Computed values

## Sm2Te3 in Pnma
Boltzmann equation in the hybrid HSE06 results
coherence fraction κ_C/κ_L at 300 K (HSE06, BTE): 11.58 %
mean relative phonon linewidth at 300 K (HSE06): 1.3 %

## O12Sc4Ti3 in P-1
HSE results
calculated minimum direct energy gap: 4.53 eV

## ClCuO2Ra2 in R-3m
r²SCAN+U+rVV10 results
compression modulus: 46 GPa

## ordered ZnSe0.25S0.75 in R3m
Boltzmann equation in r²SCAN+rVV10 results
coherence fraction κ_C/(κ_P + κ_C) at 300 K from r2SCAN BTE calculations: 2.00 %
κ_ph anisotropy ratio (max/min, 300 K, r2SCAN-BTE): 1.12
minimum over directions of the lattice thermal conductivity κ_l at 300 K from r2SCAN Boltzmann transport: 17.73 W/(m·K)
mean ratio of phonon line width to phonon frequency at 300 K (DFT-BTE, r2SCAN): 1.60 %
average lattice thermal conductivity at 300 K from the Boltzmann transport equation with r2SCAN: 19.11 W/(m·K)
average lattice thermal conductivity at 300 K for a grain size of 20 nm (r2SCAN+rVV10): 3.45 W/(m·K)

## GdGe2Ir in Immm
r²SCAN, with independent particles results
thin-film extinction coefficient (k) at λ = 193 nm: 2.27
refractive index n of the film at 193 nm: 1.89
thickness for OD 3 at 193 nm: 47 nm

## AlCuS4Sn in Imma
r²SCAN results
compression modulus: 87 GPa

## Sc3MoN4 in I-43m
HSEsol results
average volume per atom: 10.6 Å³ per atom

## ilmenite-type CuO3V in R-3, temperature: 300, carriers: holes, doping: 19
r²SCAN+U results
ε_∞ used in AMSET: 11.8
static dielectric constant ε_s (AMSET input): 30.0
effective polar-mode energy E_po: 50 meV
longitudinal elastic modulus (AMSET input): 188 GPa